DFT results

Formula  Symmetry  Case  Method  Remark  Result
GaB$_{2}$N$_{3}$  Amm2, No. 38  -  DFT-LDA  doubtful: it includes the strain energy of another functional's geometry  E$_{f}$ -0.99 eV/atom
BaMoO$_{4}$ (barium molybdate)  P2$_{1}$/m, No. 11  (0 0 1) face, film thickness 14.9 Å  HLE17  -  E$_{vac}$ − E$_{VBM}$ 7.17 eV
SrAl2Te4  -  (100) film, about 12 Å thick (on the ordered crystal's own axes), with Se for the outermost Te  WC  -  calculated minimum direct band gap 1.951 eV
Rb$_{3}$KAu$_{2}$Sb$_{2}$  Pm, No. 6  Sr$_\text{Rb}$ defect (site 1 of 3), 1 out of 12  hybrid DFT (HSE06)  doubtful  substitutional energy 0.45 eV
LaHfAs$_{2}$  R$\bar{3}$m, No. 166  -  PET-OMat-S (machine-learned potential)  -  min. optical phonon freq. at Γ (imag. as negative) 96.07 cm⁻¹
ScZr$_{8}$  I4/mmm, No. 139  -  MACE-MPA-0 (machine-learned potential)  -  min. optical phonon freq. at Γ (imag. as negative) 76.66 cm⁻¹
Zr$_{2}$Ni$_{12}$Si$_{7}$  P$\bar{3}$, No. 147  -  WC  -  density of states within about 0.4 eV of the Fermi energy 0.535 states/eV per atom
Sn4Si4C3Ge5  P1  Bi substituting for Ge (site 1 of 5), 1 in 10  DFT-LDA  doubtful: it includes the strain energy of another functional's geometry  substitutional energy 1.67 eV
Zr2Cu2Ga3  P21/m  neutral Ga vacancy (3-fold site), 28-atom cell, from the pure elements  DFT (r2SCAN)  -  formation energy E$_{f}$ 2.33 eV
Nb$_{3}$In  P4/mmm, No. 123  neutral Nb$_\text{In}$ defect, cell size N$_{atoms}$ = 32  DFT (r2SCAN)  -  average outward relaxation of the first-neighbor shell around the defect -0.027 Å; largest displacement of a host atom 0.086 Å
Fr$_{4}$RbBr$_{5}$  Immm, No. 71  (0 1 0) face, film thickness 7.3 Å  DFT (r2SCAN)  -  γ$_{surf}$ 0.09 J m-2
Sc$_{2}$Ni$_{2}$Si  Immm, No. 71  -  r2SCAN+rVV10  -  E$_{f}$ -0.73 eV/atom
Ca2MnBr6  -  sheet  DFT (r2SCAN)  -  CBM depth below vacuum 3.65 eV
CaY2O2  I4/mmm  (100) surface, 7.8 Å film  DFT (r2SCAN)  -  work function Φ 2.73 eV
BaSrUCoO6  F-43m  -  DFT (PBEsol)  doubtful  crystal density 7.440 g/cc; mean NN distance 2.204 Å; cell parameter a 8.201 Å; mean bond length at the Ba site for 12-fold coordination 2.900 Å; mean bond length at the Sr site for 12-fold coordination 2.900 Å
Nb$_{2}$WMo  -  (110)-oriented slab, thickness ~9 Å, Ta replacing the outermost Mo atoms  hybrid DFT (HSE06)  -  density of states within about 0.2 eV of the Fermi energy 0.651 states/eV per atom